| formula | space group | system | functional | remark | result | lab value |
|---|---|---|---|---|---|---|
| MgTi2O4 | I41/amd | Mn substituting for Ti, 1 in 8 | HSE06 | doubtful: the cell isn't fully relaxed | ΔE_sub 1.53 eV | - |
| Au4 Ca5 In1 | P4/mmm | - | PET-OMAD-S (machine-learned potential) | without LO-TO splitting | ω_max(Γ) 207 1/cm | - |
| Nb1 Pd2 | I4/mmm | (110) slab, film thickness 7.1 Å | PBEsol | - | calculated band-gap energy 0.00 eV | - |
| CaMgP | I4/mmm | - | PBEsol | - | C44 42.85 GPa; Voigt-Reuss-Hill Poisson ratio ν_VRH 0.188; polycrystalline longitudinal sound velocity 6.900 km/s; polycrystalline transverse sound velocity 4.278 km/s; Debye temperature from elastic wave velocities 511.0 K | - |
| TaSi2C3 | I-4m2 | (100) surface, 6.3 Å film | PBEsol | - | density of electronic states g(E) within roughly 0.2 eV on either side of the Fermi level 0.361 states/eV per atom | - |
| Al1 Ba2 Li1 S4 | P21/m | phosphorus-for-sulfur substitution (P_S) (site 1 of 3), site fraction 1/16 | r2SCAN | - | unit cell dimension a 7.229 Å; b-axis lattice constant 7.007 Å; unit cell dimension c 8.301 Å; mean distance between the dopant and its 2 nearest neighbours 2.476 Å; volume change per atom 0.728 % | - |
| Ga2 Mg3 Zn3 | Cmcm | (110) slab, film thickness 7.7 Å | r2SCAN | doubtful: the cell, or its vacuum, may be too small for this result | specific surface energy 0.76 J/m² | - |
| Br1 Cs1 O4 | I41/amd | neutral oxygen-site vacancy (V_O), 24-atom supercell, referenced to the pure elements | HSE06 | - | E_form -0.58 eV | - |
| Y8CSe3S4 | R-3m | neutral Y vacancy (next to 3 S and 3 Se), 32-atom cell | r2SCAN+SOC | - | density of electronic states g(E) within roughly 0.4 eV on either side of the Fermi level 0.332 states/eV per atom | - |
| Fe1 Ir2 Pd1 | R-3m | (11-20) slab, film thickness 5.4 Å | vdW-DF | - | density of electronic states g(E) within roughly 0.2 eV on either side of the Fermi level 1.239 states/eV per atom; spin polarization P close to the Fermi level -3.24 %; maximum atom-resolved spin moment 2.841 μ_B | - |
| Ga8Te4SeS3 | Pm | Br substituting for Te (site 4 of 4), 1 in 8 | r2SCAN+D3(BJ) | - | ΔE_sub 0.49 eV | - |
| Ac1 Na1 Po2 | R-3m | (11-20) slab, film thickness 4.8 Å | HSE06 | - | calculated band-gap energy 2.57 eV | - |
| ZrNbCGe | P-3m1 | - | HSE06 | - | density of electronic states g(E) within roughly 0.2 eV on either side of the Fermi level 0.300 states/eV per atom | - |
| F12 Pb1 Pd2 Sn1 | R-3m | - | BLYP | doubtful: it includes the strain energy of another functional's geometry | excess enthalpy over a mechanical mixture of R-3m PdPbF6 and R-3m PdSnF6 -0.112 meV per atom | - |
| V13Pd3 | Amm2 | neutral V vacancy (site 3 of 7), 32-atom cell, Pd-rich | PET-MAD-S 1.6 (machine-learned potential) | - | E_form 2.47 eV | - |
| Sc5 Se4 Si1 | I4/m | - | HSE06 | doubtful: it includes the strain energy of another functional's geometry | formation energy from the elements -1.64 eV per atom | - |
| two-layer pseudowollastonite (CaSiO3) | C2/c | - | SevenNet-0+D3(BJ) (machine-learned potential) | - | formation energy from the elements -3.12 eV per atom | formation enthalpy = -1630.7 kJ/mol (α, 298 K) |
| Al3 Cu1 La3 Pd2 | P-62m | (10-10) slab, film thickness 18.8 Å | HSE06 | - | work function Φ 2.44 eV | - |
| Ge1 Mg1 O8 Si2 Zn1 | Cm | - | rigid-ion Morse (force field) | - | arithmetic mean of the Voigt and Reuss shear moduli 84.10 GPa; VRH-averaged elastic modulus E 210.2 GPa; maximum zone-centre phonon frequency ω_max of the modelled cell 943.8 1/cm; excess enthalpy over a mechanical mixture of C2/m Zn2GeSi2O8 and C2/m Mg2GeSi2O8 0.286 meV per atom; Voigt-Reuss-Hill Poisson ratio ν_VRH 0.250; polycrystalline longitudinal sound velocity 7.679 km/s | - |
| Bi4 S2 Se3 Te1 | Cm | - | PET-MAD-S 1.6+D3(BJ) (machine-learned potential) | - | incompressibility 35 GPa | - |
| Hf5 N6 Nb1 | P-6m2 | - | r2SCAN+SOC | - | density of electronic states g(E) within roughly 0.4 eV on either side of the Fermi level 0.251 states/eV per atom | - |
| Fe1 Ga3 Mg2 | Cmcm | - | r2SCAN | - | density of electronic states g(E) within roughly 0.4 eV on either side of the Fermi level 0.334 states/eV per atom; spin polarization P close to the Fermi level -10.10 %; maximum atom-resolved spin moment 2.471 μ_B | - |
| Au1 Cu2 Pd2 | C2/m | - | HSE06 | - | calculated band-gap energy 0.00 eV | - |
| Ba2 Cu1 O3 | Immm | yttrium-for-barium substitution (Y_Ba), 25% Y doping | PBEsol | - | density of electronic states g(E) within roughly 0.4 eV on either side of the Fermi level 0.255 states/eV per atom | - |